Calculations on Li$_9$BiSb$_2$ (Immm) with GGA-PBEsol (remark: doubtful) yield a mean electron mass of 0.36 m_e.
Calculations on Pb$_2$AlTaO$_6$ (Fm$\bar{3}$m) with DFT-LDA yield a mean electron mass of 0.26 m_e.
With DFT-LDA, we obtain for Ca$_2$CuInS$_4$ (I$\bar{4}$2m) a mean electron mass of 0.22 m_e.
Calculations on Sn2HgO2Cl2 (C2/m) with rVV10 yield a mean electron mass of 0.51 m_e.